formula & system & functional & remark & result \\
\hline
a-InGaO (In:Ga = 3:1) & O atom (bonded to 2 In and 2 Ga; 3.42 Å from the defect) at an O vacancy (charge +2; the missing O was bonded to 3 In and 1 Ga; nearest metals In at 2.2 Å, Ga at 2.2 Å, In at 2.3 Å, In at 2.5 Å and In at 3.3 Å) & HSE06 on r²SCAN geometries & such values missed their lab check; a learned potential made the glass; the structure isn't a minimum in HSE06 & quadrupole coupling C_Q of ¹⁷O -1.22 MHz \\
amorphous Ga-Zn oxide (Ga:Zn = 1:5) & O atom (bonded to 1 Ga and 3 Zn; 2.63 Å from the defect) at an O vacancy with one H 2.1 Å away (charge -1; as H on metal; the missing O was bonded to 1 Ga and 2 Zn; the metals nearest to the vacant site are Ga at 1.4 Å, Zn at 1.7 Å, Zn at 1.7 Å, Zn at 2.9 Å and Ga at 3.2 Å) & DFT (r2SCAN) & such values missed their lab check; a learned potential made the glass; metals trap two of the electrons, and in HSE06 such forms are almost never as stable as charge +1 & quadrupole coupling C_Q of ¹⁷O -3.58 MHz; field-gradient asymmetry η 0.24 \\
a-GaZnO (Ga:Zn = 1:2) & O atom (bonded to 4 Zn; 3.43 Å from the defect) at interstitial H (charge +1; as a hydroxyl; nearest metals Ga at 2.5 Å, Zn at 2.6 Å, Zn at 2.7 Å, Ga at 2.8 Å and Zn at 3.0 Å) & LAK on r²SCAN geometries & such values missed their lab check; a learned potential made the glass; includes a lasting rearrangement of the glass & quadrupole coupling C_Q of ¹⁷O -1.14 MHz \\
a-GaZnO (Ga:Zn = 5:1) & O atom (of a hydroxyl; neighbours Ga at 1.87 Å (which has 4 O), Ga at 1.91 Å (4 O); H at 0.988 Å; 0.99 Å from the defect) at two interstitial H from a split H2 (charge 0; as one H on metal and a hydroxyl; the metals nearest to either H are Ga at 1.6 Å, Ga at 2.4 Å, Ga at 2.5 Å, Zn at 2.8 Å and Ga at 3.0 Å) & HSE06 on r²SCAN geometries & such values missed their lab check; a learned potential made the glass & quadrupole coupling C_Q of ¹⁷O 7.78 MHz; field-gradient asymmetry η 0.44 \\
In-Ga-Zn oxide (amorphous, 3:1:1 metal atomic ratio) & O atom (bonded to 3 In and 1 Ga; 3.11 Å from the defect) at an O vacancy holding two H (charge +2; as one H on metal and a hydroxyl; the missing O was bonded to 4 In; nearest metals In at 2.1 Å, In at 2.5 Å, In at 2.6 Å, In at 3.1 Å and In at 3.7 Å) & LAK on r²SCAN geometries & such values missed their lab check; a learned potential made the glass & quadrupole coupling C_Q of ¹⁷O -2.16 MHz \\
amorphous In-Zn oxide (In:Zn = 2:1) & O atom (bonded to 1 In and 3 Zn; 3.51 Å from the defect) at an O vacancy (charge 0; the missing O was bonded to 3 In; nearest metals In at 1.3 Å, In at 1.7 Å, In at 3.4 Å, Zn at 3.5 Å and In at 3.5 Å) & HSE06 on r²SCAN geometries & such values missed their lab check; a learned potential made the glass; the structure isn't a minimum in HSE06; it may ionize in a larger cell; includes a lasting rearrangement of the glass & quadrupole coupling C_Q of ¹⁷O -2.47 MHz \\
In-Ga-Zn oxide (amorphous, 3:2:1 metal atomic ratio) & O atom (bonded to 2 In and 1 Zn; to 2 In and 2 Zn without the defect; 1.73 Å from the defect) at interstitial H (charge -1; as a hydroxyl; nearest metals Zn at 2.2 Å, Zn at 2.4 Å, Zn at 2.5 Å, In at 3.0 Å and In at 3.1 Å) & LAK on r²SCAN geometries & such values missed their lab check; a learned potential made the glass; the structure isn't a minimum in HSE06; it may ionize in a larger cell; metals trap two of the electrons, and in HSE06 such forms are almost never as stable as charge +1 & quadrupole coupling C_Q of ¹⁷O 2.42 MHz \\
In-Ga-Zn oxide (amorphous, 3:1:2 metal atomic ratio) & O atom (bonded to 2 In and 2 Zn; 2.79 Å from the defect) at interstitial H (charge -1; as H on metal; nearest metals Zn at 1.6 Å, Zn at 1.8 Å, Zn at 3.0 Å, Zn at 3.6 Å and Ga at 3.7 Å) & HSE06 on r²SCAN geometries & such values missed their lab check; a learned potential made the glass; usually not the lowest form at this charge; includes a lasting rearrangement of the glass; the sign means little, as η is near 1 & quadrupole coupling C_Q of ¹⁷O 1.46 MHz \\
amorphous In-Ga-Zn oxide (In:Ga:Zn = 2:1:1) & O atom (bonded to 3 In; 2.73 Å from the defect) at an O vacancy with one H 2.6 Å away (charge -1; as H on metal; the missing O was bonded to 3 In; the metals nearest to the vacant site are In at 1.7 Å, In at 1.8 Å, In at 2.3 Å, In at 3.1 Å and Ga at 3.4 Å) & HSE06 on r²SCAN geometries & such values missed their lab check; a learned potential made the glass; it may ionize in a larger cell; metals trap two of the electrons, and in HSE06 such forms are almost never as stable as charge +1 & quadrupole coupling C_Q of ¹⁷O 2.85 MHz \\
a-InZnO (In:Zn = 1:5) & O atom (bonded to 1 In and 3 Zn; 2.81 Å from the defect) at interstitial H (charge -1; as H on metal; nearest metals Zn at 1.7 Å, Zn at 1.7 Å, Zn at 1.7 Å, Zn at 3.3 Å and Zn at 3.4 Å) & LAK on r²SCAN geometries & such values missed their lab check; a learned potential made the glass; usually not the lowest form at this charge & quadrupole coupling C_Q of ¹⁷O 2.00 MHz \\
In-Ga-Zn oxide (amorphous, 1:4:1 metal atomic ratio) & O atom (neighbours Ga at 1.85 Å (which has 3 O), Ga at 1.89 Å (4 O), Ga at 1.90 Å (5 O); 2.15 Å from the defect) at an O vacancy holding one H (charge +1; as H on metal; the missing O was bonded to 3 Ga; nearest metals Ga at 1.7 Å, Ga at 1.9 Å, Ga at 2.4 Å, Ga at 3.6 Å and Ga at 3.8 Å) & LAK on r²SCAN geometries & such values missed their lab check; a learned potential made the glass & quadrupole coupling C_Q of ¹⁷O 5.87 MHz; field-gradient asymmetry η 0.05 \\
amorphous In-Ga oxide (In:Ga = 1:2) & O atom (bonded to 2 In and 2 Ga at 1.87 to 2.36 Å), defect-free, quenched sample 6 & HSE06 on r²SCAN geometries & such values missed their lab check; a learned potential made the glass & quadrupole coupling C_Q of ¹⁷O -2.59 MHz \\
a-InGaO (In:Ga = 1:5) & O atom (neighbours Ga at 1.81 Å (which has 4 O), Ga at 2.01 Å (6 O), In at 2.22 Å (3 O); 3.68 Å from the defect) at an O vacancy holding one H (charge -1; as H on metal; the missing O was bonded to 1 In and 2 Ga; nearest metals Ga at 1.6 Å, Ga at 2.0 Å, In at 2.2 Å, Ga at 3.3 Å and Ga at 3.3 Å) & HSE06 on r²SCAN geometries & such values missed their lab check; a learned potential made the glass; metals trap two of the electrons, and in HSE06 such forms are almost never as stable as charge +1; the sign means little, as η is near 1 & quadrupole coupling C_Q of ¹⁷O -5.16 MHz; field-gradient asymmetry η 0.93 \\
In-Ga-Zn oxide (amorphous, 10:1:1 metal atomic ratio) & O atom (bonded to 2 In and 1 Ga; 2.70 Å from the defect) at interstitial H (charge -1; as a hydroxyl; nearest metals In at 2.5 Å, In at 2.6 Å, In at 2.7 Å, In at 2.7 Å and In at 3.0 Å) & HSE06 on r²SCAN geometries & such values missed their lab check; a learned potential made the glass; it may ionize in a larger cell; metals trap two of the electrons, and in HSE06 such forms are almost never as stable as charge +1; includes a lasting rearrangement of the glass & quadrupole coupling C_Q of ¹⁷O -3.46 MHz \\
a-InZnO (In:Zn = 1:3) & O atom (bonded to 4 Zn; 2.79 Å from the defect) at an O vacancy holding one H (charge +1; as H on metal; the missing O was bonded to 1 In and 3 Zn; nearest metals Zn at 1.8 Å, In at 2.1 Å, Zn at 2.5 Å, Zn at 2.6 Å and Zn at 2.9 Å) & HSE06 on r²SCAN geometries & such values missed their lab check; a learned potential made the glass & quadrupole coupling C_Q of ¹⁷O 3.07 MHz \\
In-Ga-Zn oxide (amorphous, 4:1:1 metal atomic ratio) & O atom (bonded to 2 In, 1 Ga and 1 Zn; 2.73 Å from the defect) at interstitial H (charge +1; as a hydroxyl; nearest metals Zn at 2.3 Å, Ga at 2.5 Å, In at 2.6 Å, In at 3.4 Å and In at 3.4 Å) & LAK on r²SCAN geometries & such values missed their lab check; a learned potential made the glass; includes a lasting rearrangement of the glass & quadrupole coupling C_Q of ¹⁷O -1.09 MHz \\
amorphous Ga-Zn oxide (Ga:Zn = 1:1) & O atom (bonded to 2 Ga and 1 Zn; 2.88 Å from the defect) at an O vacancy holding one H (charge +1; as H on metal; the missing O was bonded to 2 Ga and 1 Zn; nearest metals Ga at 1.5 Å, Ga at 2.1 Å, Zn at 2.3 Å, Ga at 3.3 Å and Ga at 3.4 Å) & HSE06 on r²SCAN geometries & such values missed their lab check; a learned potential made the glass & quadrupole coupling C_Q of ¹⁷O 5.78 MHz \\
In-Ga-Zn oxide (amorphous, 1:2:1 metal atomic ratio) & O atom (bonded to 1 In, 1 Ga and 2 Zn; 3.78 Å from the defect) at an O vacancy with one H 3.3 Å away (charge -1; as H on metal; the missing O was bonded to 2 Ga and 1 Zn; the metals nearest to the vacant site are In at 1.5 Å, Ga at 1.8 Å, Zn at 2.1 Å, In at 3.2 Å and Ga at 3.3 Å) & HSE06 on r²SCAN geometries & such values missed their lab check; a learned potential made the glass; metals trap two of the electrons, and in HSE06 such forms are almost never as stable as charge +1; the sign means little, as η is near 1 & quadrupole coupling C_Q of ¹⁷O -2.40 MHz \\
a-InGaO (In:Ga = 2:1) & O atom (bonded to 3 In and 1 Ga; 2.73 Å from the defect) at an O vacancy (charge 0; the missing O was bonded to 3 In; nearest metals In at 1.7 Å, In at 2.0 Å, In at 2.2 Å, In at 3.2 Å and In at 3.3 Å) & LAK on r²SCAN geometries & such values missed their lab check; a learned potential made the glass & quadrupole coupling C_Q of ¹⁷O 2.13 MHz \\
amorphous In-Ga-Zn oxide (In:Ga:Zn = 2:1:3) & O atom (bonded to 1 In, 1 Ga and 2 Zn at 1.88 to 2.31 Å), defect-free, quenched sample 4 & DFT (r2SCAN) & such values missed their lab check; a learned potential made the glass & quadrupole coupling C_Q of ¹⁷O 1.77 MHz; field-gradient asymmetry η 0.74 \\
In-Ga-Zn oxide (amorphous, 1:3:2 metal atomic ratio) & O atom (bonded to 1 In and 2 Ga at 1.84 to 2.18 Å), pristine, quenched model 8 & DFT (r2SCAN) & such values missed their lab check; a learned potential made the glass & quadrupole coupling C_Q of ¹⁷O 4.64 MHz; field-gradient asymmetry η 0.44 \\
a-GaZnO (Ga:Zn = 2:1) & O atom (bonded to 3 Ga; 3.36 Å from the defect) at interstitial H (charge +1; as a hydroxyl; nearest metals Ga at 2.5 Å, Ga at 2.6 Å, Ga at 2.7 Å, Zn at 2.9 Å and Ga at 2.9 Å) & LAK on r²SCAN geometries & such values missed their lab check; a learned potential made the glass; includes a lasting rearrangement of the glass & quadrupole coupling C_Q of ¹⁷O 4.62 MHz \\
a-InGaO (In:Ga = 1:1) & O atom (bonded to 2 In and 1 Ga; 3.09 Å from the defect) at an O vacancy (charge +2; the missing O was bonded to 3 In; nearest metals In at 2.7 Å, In at 2.7 Å, Ga at 2.8 Å, In at 2.9 Å and In at 3.2 Å) & LAK on r²SCAN geometries & such values missed their lab check; a learned potential made the glass & quadrupole coupling C_Q of ¹⁷O 4.78 MHz \\
a-InZnO (In:Zn = 1:2) & O atom (bonded to 1 In and 3 Zn; to 1 In and 4 Zn without the defect; 3.58 Å from the defect) at an O vacancy (charge +2; the missing O was bonded to 4 Zn; nearest metals Zn at 2.0 Å, Zn at 2.4 Å, Zn at 2.8 Å, Zn at 2.8 Å and Zn at 3.1 Å) & LAK on r²SCAN geometries & such values missed their lab check; a learned potential made the glass; includes a lasting rearrangement of the glass & quadrupole coupling C_Q of ¹⁷O 2.99 MHz \\
In-Ga-Zn oxide (amorphous, 2:3:1 metal atomic ratio) & O atom (bonded to 1 In and 3 Ga; 3.08 Å from the defect) at interstitial H (charge +1; as a hydroxyl; nearest metals Zn at 2.5 Å, In at 2.7 Å, Zn at 2.7 Å, In at 2.8 Å and Ga at 3.1 Å) & DFT (r2SCAN) & such values missed their lab check; a learned potential made the glass; includes a lasting rearrangement of the glass & quadrupole coupling C_Q of ¹⁷O -1.68 MHz; field-gradient asymmetry η 0.70 \\
amorphous In$_{2}$O$_{3}$ & O atom (bonded to 4 In; 3.12 Å from the defect) at interstitial H (charge +1; as a hydroxyl; nearest metals In at 2.5 Å, In at 2.6 Å, In at 2.7 Å, In at 2.8 Å and In at 3.0 Å) & LAK on r²SCAN geometries & such values missed their lab check; a learned potential made the glass & quadrupole coupling C_Q of ¹⁷O 1.66 MHz \\